Computed values

r2SCAN predicts that the (11-20) surface of AgAu3Sc4O8 (R-3m) has a specific surface energy of 1.09 J m-2.